Calculated properties

compound & system & functional & remark & result \\
\hline
alpha-cristobalite SiO2 (101) surface, single silanol coverage 4.9 /nm² & reaction O-VO(OiPr)2* + H2O → O-VO(OH)(OiPr)* + iPrOH (co-reactant's ligand exchange; following O-H* + VO(OiPr)3 → O-VO(OiPr)2* + iPrOH; the grafted V is bonded to one O of the surface), slab model with a 1.63 nm² lateral cell & transition-state theory on HSE06-D3(BJ)//r2SCAN+rVV10 & r2SCAN+rVV10 missed its lab check on barriers; the products lie above the transition state; the reference surface relaxed to a lower form & log₁₀ of the rate of crossing the barrier from the gas, per free site, in s⁻¹, at p = 1 Torr and T = 100 °C -0.8; log₁₀ of the rate of crossing the barrier from the gas, per free site, in s⁻¹, at p = 1 Torr and T = 200 °C -0.5; log₁₀ of the rate of crossing the barrier from the gas, per free site, in s⁻¹, at p = 1 Torr and T = 300 °C -0.3; log₁₀ of the rate of crossing the barrier from the gas, per free site, in s⁻¹, at p = 1 Torr and T = 400 °C -0.2; log10[k(100 °C)/s⁻¹], starting from the adsorbed state 1.7; log10[k(200 °C)/s⁻¹], starting from the adsorbed state 3.7 \\
Ge(111), with one H on each top Ge atom & etch step (*Ge)3GeCl + H2O(g) → (*Ge)2GeCl(OH) + *GeH (H2O breaking the Ge-Ge back bond), 1.25 nm² cell & transition-state theory on HSE06-D3(BJ)//r2SCAN+rVV10 & r2SCAN+rVV10 missed its lab check on barriers & log10 of the rate per vacant site in s⁻¹ for barrier crossing from the gas phase, 1 Torr and 25 °C -32.6; log10 of the rate per vacant site in s⁻¹ for barrier crossing from the gas phase, 1 Torr and 250 °C -17.7; log10 of the rate per vacant site in s⁻¹ for barrier crossing from the gas phase, 1 Torr and 600 °C -9.6; log10 of the kinetic constant in s⁻¹ for the adsorbed molecule passing over the barrier at 25 °C -26.8; log10 of the kinetic constant in s⁻¹ for the adsorbed molecule passing over the barrier at 250 °C -10.8 \\
Si(111) surface with each topmost Si atom bonded to one H atom & etch step (*Si)3Si(CH3) + H2O(g) → (*Si)2Si(CH3)(OH) + *SiH (H2O breaking the Si-Si back bond), simulation box with 1.15 nm² in-plane area & transition-state theory on HSE06-D3(BJ)//r2SCAN+rVV10 & r2SCAN+rVV10 missed its lab check on barriers & base-10 logarithm of the reaction rate in s⁻¹ per unoccupied site, starting from the gaseous reactant at 1 Torr and 25 °C -32.1; base-10 logarithm of the reaction rate in s⁻¹ per unoccupied site, starting from the gaseous reactant at 1 Torr and 250 °C -17.5; base-10 logarithm of the reaction rate in s⁻¹ per unoccupied site, starting from the gaseous reactant at 1 Torr and 600 °C -9.6; log base 10 of the per-second reaction rate constant of the adsorbed species at 25 °C -26.3 \\
Si0.5Ge0.5(100)-2×1 capped with one Cl per dimer atom & etch step (*Ge)SiCl3 + Cl(g) → *Ge• + SiCl4(g) (Cl• breaking the last Si-Ge back bond, from the Si side; once the site has reacted with 2 Cl2), at a site where one Si atom starts bonded to Cl at 2.07, Cl at 2.07, Cl at 2.09, Cl at 2.68, Ge at 2.55 Å, 1.22 nm² cell & transition-state theory on r2SCAN+rVV10 & this method missed its lab check on barriers; includes the strain of a crowded layer; one random arrangement of the alloy; semilocal DFT tends to lower or remove radicals' barriers; without the halogen atom's spin-orbit coupling & log10 of the rate per vacant site in s⁻¹ for barrier crossing from the gas phase, 1 Torr and 25 °C 4.2; log10 of the rate per vacant site in s⁻¹ for barrier crossing from the gas phase, 1 Torr and 250 °C 4.2; log10 of the rate per vacant site in s⁻¹ for barrier crossing from the gas phase, 1 Torr and 600 °C 4.3 \\
bare GaAs (110) slab subjected to −1.5% in-plane strain & reaction AsH3(g) → AsH2* + H* (dissociative adsorption; AsH2 goes to the Ga atom and H to the As atom) at two bonded surface atoms (bare Ga and bare As), slab model with a 1.31 nm² lateral cell & transition-state theory on RPBE//r2SCAN+rVV10 & r2SCAN+rVV10 missed its lab check on barriers & log₁₀ of the rate of crossing the barrier from the gas, per free site, in s⁻¹, at p = 1 Torr and T = 400 °C -5.5; log₁₀ of the rate of crossing the barrier from the gas, per free site, in s⁻¹, at p = 1 Torr and T = 550 °C -3.9; log₁₀ of the rate of crossing the barrier from the gas, per free site, in s⁻¹, at p = 1 Torr and T = 700 °C -2.8 \\